Computed values

When GaFeMn4 (C2/m) is calculated with DFT-r2SCAN, the relative change in magnetic moment per unit volumetric strain, (dM/M)/(dV/V) is 0.80 and the B is 98.9 GPa. When SnZnAc2O6 (P2_1/c) is calculated with DFT-r2SCAN, the V/N is 13.7 Å³/atom. We ran DFT-r2SCAN on WNi8Ir2 (P-1) and found that its ω_p is 2.51 eV, its v_F,rms is 1.73 ×10⁵ m/s, its electrical resistivity times electron MFP is 15.3 ×10⁻¹⁶ Ω m², its ħω_p,min is 2.15 eV, its largest principal value of ω_p is 2.83 eV and its ρλ product along the best axis is 12.8 ×10⁻¹⁶ Ω m². When InCuMg2 (I4/mmm) is calculated with DFT-r2SCAN, the spectral width of the hyperbolic regime is 0.00 eV and the average interband dielectric loss factor ε″ over the 800–2500 nm band is 50. When Ag2YSr (P4/mmm) is calculated with DFT-r2SCAN, the spectral width of the hyperbolic regime is 0.00 eV and the average interband dielectric loss factor ε″ over the 800–2500 nm band is 23. We ran r2SCAN+U+rVV10 on MnH2Cl2 (C2/m) and found that its minimum H–H interatomic distance is 0.74 Å and its distance between the nearest manganese and chlorine atoms is 2.54 Å. When Sr2YGaTe5 (Cmc21) is calculated with r2SCAN+rVV10, the V_zz(Y) is -0.99 ×10²¹ V/m², the EFG asymmetry (Y) is 0.80, the V_zz(Ga) is -3.85 ×10²¹ V/m², the EFG asymmetry (Ga) is 0.50, the magnitude of C_Q(Ga) is 15.9 MHz and the Ga NQR frequency ν_NQR (highest line) is 8.29 MHz. When Sc2PtAl8 (P4/mmm) is calculated with DFT-r2SCAN, the V_zz(Sc) is 0.20 ×10²¹ V/m², the EFG asymmetry (Sc) is 0.00, the magnitude of C_Q(Sc) is 1.07 MHz and the Sc NQR frequency ν_NQR (highest line) is 0.230 MHz. We ran DFT-r2SCAN on RuSnSr3O7 (I4mm) and found that its formation energy per atom is -2.38 eV per atom. We ran DFT-r2SCAN on Co4Fe3 (R-3m) and found that its elastic stiffness C11 is 381 GPa, its elastic stiffness C12 is 123 GPa, its elastic stiffness C13 is 98.0 GPa, its elastic stiffness C33 is 403 GPa, its elastic stiffness C44 is 104 GPa and its elastic stiffness C14 is 33.8 GPa. When CuNi2Se2O6Cl2 (C2/m) is calculated with r2SCAN+U+rVV10, the formation energy per atom is -0.97 eV per atom. When Cm5Ru2O12 (C2/m) is calculated with DFT-r2SCAN, the computed min. direct gap is 0.78 eV. When PaHo2Cs2S6 (C2/m) is calculated with r2SCAN+rVV10 (remark: 4f levels left out), the ΔE_hull is 0.0 meV atom⁻¹, the crystallographic density D_x is 4.96 g/cm³, the non-4f contribution to the total magnetic moment is 1 μB per formula unit and the formation enthalpy with spin-orbit coupling is -2.101 eV per atom. We ran DFT-r2SCAN on RuSc3C4 (C2/m) and found that its mean Bader basin volume V_Bader of Sc is 9.5 Å3, its mean Bader basin volume V_Bader of Ru is 16.2 Å3 and its mean Bader basin volume V_Bader of C is 11.9 Å3. When NiCuTe2 (P-4m2) is calculated with r2SCAN+rVV10, the average partial charge on copper by Bader partitioning is 0.15 e, the average partial charge on nickel by Bader partitioning is 0.08 e and the average partial charge on tellurium by Bader partitioning is -0.12 e. When Pd3RhLa4 (Pmm2) is calculated with DFT-r2SCAN, the ε_2^inter(0.5 eV) is 35, the ε_2^inter(0.75 eV) is 21, the ε_2^inter(1 eV) is 18, the ε_2^inter(1.25 eV) is 17, the ε_2^inter(1.5 eV) is 19 and the ε_2^inter(2 eV) is 18. We ran DFT-r2SCAN on Na6HfO5 (I4mm) and found that its formation energy per atom is -2.09 eV per atom. When AgMgCo2F8 (Amm2) is calculated with r2SCAN+U, the hole effective mass along the b axis is 1.3 m₀, the hole mass parallel to the c-axis is 16 m₀ and the hole mass along the a-axis is 28 m₀. We ran DFT-r2SCAN on LaIr2Zn5 (Immm) and found that its computed band gap is 0.00 eV. When BiSn2Rb2As (P3m1) is calculated with r2SCAN+rVV10 shifted to the HSE06 gap, the refractive index in the long-wavelength limit is 3.55, the clamped-ion dielectric permittivity ε(∞) is 12.6, the index of refraction at 589 nm is 4.11, the long-wavelength birefringence is 0.488, the birefringence (λ = 589 nm) is 1.287 and the direct absorption onset at α = 1 μm⁻¹ is 0.44 eV. We ran DFT-r2SCAN on Ca2CrTaO6 (P21/m) and found that its Néel transition temperature is 52 K, its T_MF is 136 K, its Curie-Weiss temperature θ_CW is -143 K, its energy span of the magnon dispersion is 25 meV, its fastest spin-wave speed is 14 km/s and its slowest magnon speed is 2.9 km/s. When double perovskite IrCaSr2O6 is calculated with DFT-r2SCAN, the elastic stiffness C11 is 191 GPa, the elastic stiffness C12 is 110 GPa, the elastic stiffness C13 is 79.6 GPa, the elastic stiffness C22 is 185 GPa, the elastic stiffness C23 is 68.5 GPa and the elastic stiffness C33 is 233 GPa. When Cu2Ca3Br8 (C2/m) is calculated with r2SCAN+rVV10, the hole effective mass along the b axis is 13 m₀ and the hole effective mass at 2 degrees from the crystallographic a direction is 20 m₀. When Pt2Ti2La (I4/mmm) is calculated with DFT-r2SCAN, the ρλ along the worst axis is 14.7 ×10⁻¹⁶ Ω m².